Simulation summary

Within r²SCAN+rVV10, the (10-14) surface of LuGa(BO3)2 in R-3 is found to have a semilocal electron affinity of 1.88 eV and a semilocal ionisation energy of 7.51 eV.
Rb4CuSi2O7 in P-1 was studied in r²SCAN, where its bulk modulus equals 37 GPa.
trigonal In2Mg2Se5 in No. 164 was studied in HSE, where its calculated band gap equals 1.45 eV.
Within r²SCAN, Zr2Ni2Ag in P4/mbm is found to have a density of 8.22 g/cm³, an energy above competing phases of 7 meV/atom, a cohesive energy of 5.07 eV/atom and a states at Fermi level of 0.69 per eV per atom.
AgAl7W12O48 in P1 was studied in r²SCAN, where its bulk modulus equals 34 GPa.
Within HSE, trigonal CoBaO2 in No. 152 is found to have a calculated band gap of 2.80 eV.
Within r²SCAN, cubic MgLu2Te4 in No. 227 is found to have a volume of 33.9 Å³ per atom.
K on Zn's site in CuZn2GaTe4 in I-42m was studied in the study of a defect (r²SCAN, against HSE06's band edges), where its defect's formation energy in mid-gap, under the growth that favours it equals 2.03 eV.
Within r²SCAN+rVV10, tetragonal Ga2TeSe2 (110) in No. 109 (remark: may be polar) is found to have a surface energy of 0.71 J/m².
As measured, CdNaSbS3 (monoclinic) has a density of 4.23 g/cm³ (X-ray density from unit cell). Within r²SCAN+rVV10, monoclinic CdNaSbS3 in No. 15 is found to have a density of 4.30 g/cm³, an energy above competing phases of 1 meV/atom and a cohesive energy of 3.22 eV/atom.
monoclinic ZnAgCa (31-2) in No. 12 was studied in r²SCAN+rVV10, where its surface energy equals 0.93 J/m².
monoclinic V2TiO4 in No. 12 was studied in r²SCAN+U, where its energy of formation equals -2.62 eV per atom.
Within r²SCAN, CuPt-ordered Ga2AsP is found to have an energy of the cheapest swap of two unlike atoms of 2.77 eV.
orthorhombic Ag3LiO2 (110) in No. 72 was studied in r²SCAN (remark: from the mean of two faces 0.5 eV apart), where its semilocal electron affinity equals 4.02 eV and its semilocal ionisation energy equals 5.06 eV.
tetragonal Cu2Hf (001) in No. 139 was studied in r²SCAN, where its surface energy equals 2.07 J/m².
tetragonal ZnCdTe2 in No. 122 was studied in r²SCAN+rVV10, harmonic, where its lowest optical phonon at Γ (negative if imaginary) by r2SCAN equals 40 cm⁻¹, its highest phonon at Γ without the LO shift by r2SCAN equals 182 cm⁻¹, its lowest phonon among the waves that double the cell (negative if imaginary) by r2SCAN equals 33 cm⁻¹, its most imaginary phonon (negative, or 0 if there is none) by r2SCAN equals 0 cm⁻¹, its top of the phonon spectrum by r2SCAN equals 197 cm⁻¹ and its mean phonon frequency by r2SCAN equals 115 cm⁻¹.
Within r²SCAN+rVV10, Mg2CdZnSe4 in I-42m is found to have a calculated least direct gap of 2.23 eV.
Within r²SCANh, monoclinic SnGa2MgN4 in No. 7 is found to have a net moment of 0.00 μB per atom.
orthorhombic Ga6Ni6Li in No. 71 was studied in r²SCAN, where its density equals 7.67 g/cm³, its energy above competing phases equals 6 meV/atom, its cohesive energy equals 3.98 eV/atom and its states at Fermi level equals 0.44 per eV per atom.
The neutral O vacancy in rhombohedral CrFe3Zn2O8 in No. 166 (μ_O at the O-rich limit) was studied in r²SCAN+U, where its defect formation energy equals 4.43 eV.
monoclinic GaCo5Mn4 in No. 12 was studied in r²SCAN, where its energy of formation equals -0.15 eV per atom.
Within HSE, trigonal AlYTeO6 in No. 163 is found to have a calculated band gap of 5.71 eV.
Ga2La4O9 cuspidine was studied in GGA-PBEsol, where its shear modulus equals 48 GPa and its Young's modulus equals 127 GPa.
tetragonal Bi4ZnLa2 in No. 115 was studied in r²SCAN+rVV10, where its net moment equals 0.00 μB per atom.
triclinic ZnSb4N6H18S7 in No. 2 was studied in r²SCAN+D4, where its shear modulus equals 9 GPa and its Young's modulus equals 23 GPa.
Within r²SCAN+rVV10, La4Se7S in P1 is found to have a volume of 25.6 Å³ per atom.
Within r²SCANh, LiCr(CO3)2 in R-3 is found to have an energy of formation of -1.91 eV per atom.
tetragonal Nb5Ta4 in No. 139 was studied in r²SCAN, where its net moment equals 0.00 μB per atom.
Pr2Sn2O7 in Fd-3m was studied in HSE, where its scattering efficiency of the strongest Raman line above 50 cm⁻¹ in HSE06 equals 95.7 10⁻⁹ per cm and steradian, its scattering efficiency of all the Raman lines above 50 cm⁻¹, longitudinal ones aside, in HSE06 equals 226.9 10⁻⁹ per cm and steradian, its share of the strongest Raman line in the spectrum's area, in HSE06 equals 42 % and its highest vibration at Γ, without the longitudinal shift, in HSE06 equals 710 cm⁻¹.
rhombohedral Mg2La2Sb3 in No. 166 was studied in r²SCAN+rVV10, where its energy of formation equals -1.08 eV per atom.
Measurements on Pb (Fm-3m) find a work function of 4 eV (photoelectric). The (311) surface of Pb in Fm-3m was studied in r²SCAN+rVV10, where its work function equals 3.86 eV.
tetragonal CoFe4 (112) in No. 139 was studied in r²SCAN, where its work function equals 4.23 eV.